With ωB97X-D3(BJ), we obtain for gaseous NbOCl3⁺ (doublet, cation of: trichlorooxoniobium) a minimum Cl atomic spin population (Hirshfeld) of 0.01 and a maximum Hirshfeld spin population on a single Cl atom of 0.10.
With ωB97X-D3(BJ), we obtain for gaseous Sb(vinyl)Cl2⁻ (doublet, anion of: dichloro(vinyl)antimony) a minimum Cl atomic spin population (Hirshfeld) of 0.04 and a maximum Hirshfeld spin population on a single Cl atom of 0.05.
Calculations on gaseous RhFCl2⁺ (quartet, cation of: dichlorofluororhodium) with ωB97X-D3(BJ) (remark: a ground state's spin is unsure) yield a minimum Cl atomic spin population (Hirshfeld) of 0.45 and a maximum Hirshfeld spin population on a single Cl atom of 0.52.
Calculations on gaseous ZrHCl3⁻ (doublet, anion of: trichlorohydridozirconium) with ωB97X-D3(BJ) yield a minimum Cl atomic spin population (Hirshfeld) of 0.03 and a maximum Hirshfeld spin population on a single Cl atom of 0.05.
Calculations on gaseous Ge(CH2Ph)Cl3⁻ (doublet, anion of: (benzyl)trichlorogermane) with ωB97X-D3(BJ) yield a minimum Cl atomic spin population (Hirshfeld) of 0.07 and a maximum Hirshfeld spin population on a single Cl atom of 0.20.
With ωB97X-D3(BJ), we obtain for gaseous Si(GeH3)Cl3⁻ (doublet, anion of: trichloro(germyl)silane) a minimum Cl atomic spin population (Hirshfeld) of 0.05 and a maximum Hirshfeld spin population on a single Cl atom of 0.17.
With ωB97X-D3(BJ), we obtain for gaseous MoMeCl3⁻ (quartet, anion of: trichloro(methyl)molybdenum) a minimum Cl atomic spin population (Hirshfeld) of 0.12 and a maximum Hirshfeld spin population on a single Cl atom of 0.13.
Calculations on gaseous MoFCl4⁻ (triplet, anion of: tetrachlorofluoromolybdenum) with ωB97X-D3(BJ) yield a minimum Cl atomic spin population (Hirshfeld) of 0.05 and a maximum Hirshfeld spin population on a single Cl atom of 0.10.
Calculations on gaseous WFCl3⁺ (doublet, cation of: trichlorofluorotungsten) with ωB97X-D3(BJ) yield a minimum Cl atomic spin population (Hirshfeld) of 0.05 and a maximum Hirshfeld spin population on a single Cl atom of 0.10.
With ωB97X-D3(BJ), we obtain for gaseous MoHCl4 (name: tetrachlorohydridomolybdenum) a minimum Cl atomic spin population (Hirshfeld) of 0.06 and a maximum Hirshfeld spin population on a single Cl atom of 0.07.
With ωB97X-D3(BJ), we obtain for gaseous RuMeCl3⁺ (doublet, cation of: trichloro(methyl)ruthenium) a minimum Cl atomic spin population (Hirshfeld) of 0.07 and a maximum Hirshfeld spin population on a single Cl atom of 0.15.
With ωB97X-D3(BJ), we obtain for gaseous WHCl5⁺ (doublet, rearranged, cation of: pentachlorohydridotungsten) a minimum Cl atomic spin population (Hirshfeld) of 0.01 and a maximum Hirshfeld spin population on a single Cl atom of 0.10.